Task: estimate the PBEsol result for orthorhombic Ge₂Si (Imma) (+2.25% shear strain between [001] and [100]) (remark: doubtful: the gap is so narrow that the bands may be inverted).
Answer: electron effective mass m* 0.18 mₑ

Task: estimate the HSE06@PBE result for a sheet of In2SeS (+1.2% uniaxial strain along a shortest lattice vector).
Answer: theoretical direct gap Eg,dir 2.265 eV

Experiment gives Ta3Al (phase not stated) a band gap of 0 eV (metallic, no gap).
Task: estimate the WC result for Ta3Al (Pm-3n).
Answer: theoretical energy band gap 0.00 eV

Q: What does r2SCAN give for orthorhombic RbO (Immm)?
A: The directionally averaged hole effective mass (harmonic mean) is 2.724 mₑ.

Task: estimate the PBEsol result for orthorhombic BaZrSi₂O₇ (Imma).
Answer: average volume per atom 10.7 A^3/atom

Task: estimate the PBE result for monoclinic Pt₃S₂Se₄ (Cm).
Answer: near-Fermi-level density of states (DOS, window half-width ≈ 0.2 eV) 0.172 states/eV per atom

Task: estimate the PBEsol result for monoclinic Cu₂InAlO₄ (C2/m) (remark: doubtful).
Answer: directionally averaged hole effective mass (harmonic mean) 3.024 mₑ

Q: What does PBE give for monoclinic HfGeSiS₆ (P2)?
A: The cell parameter a is 6.534 angstrom, the length of lattice vector b is 7.481 angstrom, the c is 6.775 angstrom, the D_calc is 2.665 g/cc, the average nearest-neighbor distance ⟨dNN⟩ is 2.198 angstrom and the conventional-cell β is 117.5 degrees.

Q: What does PBE give for rhombohedral TiZr₂Al (R3̄m) (+1.6% uniaxial strain along [11-20])?
A: The cell parameter a is 4.824 angstrom, the c is 11.77 angstrom, the D_calc is 5.341 g/cc, the average nearest-neighbor distance ⟨dNN⟩ is 2.936 angstrom, the minimum distance from Al to its nearest neighbors is 2.952 angstrom and the longest Al bond length in the first coordination shell is 2.970 angstrom.

Task: estimate the PBE result for orthorhombic IrNi₃Si₈ (Cmmm).
Answer: average volume per atom 14.1 A^3/atom

Q: What does PET-OMat-S+D3(BJ) (machine-learned potential) give for monoclinic PbCd₃Se₄ (Cm) (+1.2% biaxial strain in the (100) plane)?
A: The strain energy is 1.530 meV atom⁻¹ and the average in-plane normal stress (+ tensile, − compressive) is 0.701 GPa.

Task: estimate the PBEsol result for a freestanding sheet of AuGaSSe (remark: doubtful).
Answer: workfunction 4.75 eV